First-principles data

Within LDA (VWN), barium yttrium oxide (space group Fd-3m, no. 227) is found to have a hole mass (harmonic mean over directions) of 1.458 m_e.
Within PBE0, As7 Ga8 P1 (space group R3m, no. 160) is found to have a computed band gap of 2.08 eV.
Ga4BP4Sb (space group R3m) (at 3 GPa) was studied in DFT-LDA, where its computed band gap equals 0.00 eV.
NOClF4 (space group I4cm) was studied in r2SCAN+D3(BJ)-ATM, where its computed band gap equals 2.33 eV.
Within DFT (PBEsol), intermetallic SrCa<sub>2</sub>Bi<sub>2</sub> (space group P-3m1, no. 164) is found to have an elastic Debye temperature of 170.3 K.
Within SevenNet-l3i5 (machine-learned potential), Sc<sub>3</sub>Rb<sub>2</sub>CuO<sub>6</sub> (scandium rubidium copper oxide) (space group C2/m, no. 12) is found to have a bulk modulus of 77 GPa.
Within revTPSS, MgCdS<sub>2</sub> (magnesium cadmium sulfide) (space group R3m, no. 160) is found to have a volume of 24.3 Å³ per atom.
MgAl<sub>2</sub>Se<sub>4</sub> (magnesium aluminum selenide) (space group I-4, no. 82) was studied in HSE06 hybrid DFT (remark: doubtful), where its hole mass (harmonic mean over directions) equals 1.029 m_e.
AlB2-type titanium diboride ([11-20] axis strained uniaxially by -2.25%) was studied in CHGNet 0.3.0 (machine-learned potential), where its energy relative to the unstrained cell equals 2.608 meV/atom and its uniaxial stress, positive in tension equals -4.475 GPa.
Within r2SCAN meta-GGA, L21 TiCo<sub>2</sub>Ga (+4.5% biaxial (001) strain at constant perpendicular cell length) (remark: doubtful; without LO-TO splitting) is found to have a highest zone-center phonon frequency of 248 cm⁻¹.
Within MACE-MPA-0 (machine-learned potential), intermetallic LaAu<sub>2</sub>Zn<sub>2</sub> (space group I4/mmm, no. 139) ([001] axis strained uniaxially by +1%) is found to have an energy relative to the unstrained cell of 0.197 meV/atom and a uniaxial stress, positive in tension of 0.307 GPa.
Within r2SCAN meta-GGA, FeTaF<sub>6</sub> (iron tantalum fluoride) (space group Fm-3m, no. 225) ([001] axis strained uniaxially by +1%) is found to have a net magnetic moment of 0.38 μB per atom.
Al2 Bi3 Ga1 H3 Rb3 (space group R3, no. 146) ([1-100] axis strained uniaxially by +1%) was studied in GLLB-SC, where its computed smallest direct gap equals 0.852 eV.
intermetallic Sc<sub>2</sub>RuSn (space group P4/mmm, no. 123) was studied in DFT-LDA (remark: doubtful: it includes the strain energy of another functional's geometry), where its formation energy equals -0.66 eV per atom.
Within HSE06 hybrid DFT, CaZn2S2Te (space group P3m1) is found to have a computed band gap of 1.37 eV.
Na<sub>2</sub>Li<sub>2</sub>BaP<sub>2</sub> (sodium lithium barium phosphide) (space group R-3m, no. 166) was studied in HSE06 hybrid DFT, where its computed smallest direct gap equals 1.839 eV, its hole mass (harmonic mean over directions) equals 0.490 m_e, its shear modulus (Hill average) equals 27.73 GPa, its Young's modulus (Hill average) equals 66.31 GPa, its elastic constant C11 equals 80.68 GPa and its elastic constant C12 equals 18.69 GPa.
B2CTe (space group I-42d) was studied in PET-OMAD-S (machine-learned potential), where its formation energy equals 0.43 eV per atom.
Within r2SCAN meta-GGA, TiWGe (titanium tungsten germanide) (space group I4mm, no. 107) is found to have a resistivity at 300 K of 49.0 μΩ cm.
Ge1 N2 O1 Ti1 (space group Cc, no. 9) was studied in HSE06 hybrid DFT, where its computed band gap equals 3.99 eV.
Within PBEsol+D3, F2 N2 Zn1 (space group C2/m, no. 12) (remark: doubtful: the cell isn't fully relaxed) is found to have a hole mass (harmonic mean over directions) of 3.640 m_e.
intermetallic TaCoRh<sub>2</sub> (space group P4/mmm, no. 123) was studied in PBEsol+DMFT, where its computed band gap equals 0.00 eV.
Within HSE06 hybrid DFT, tin(IV) oxide (space group P2<sub>1</sub>/c, no. 14) is found to have a lowest optical phonon at the zone centre (negative if imaginary) of 74.96 cm⁻¹.
Within DFT (PBEsol), intermetallic NiCu<sub>3</sub> (space group C2/m, no. 12) is found to have a volume of 11.0 Å³ per atom.
Within DFT (PBEsol), Be4 O3 S1 (space group Amm2, no. 38) (biaxial ε<sub>∥</sub> = +1%, (001) plane) (remark: without LO-TO splitting) is found to have a highest zone-center phonon frequency of 892 cm⁻¹.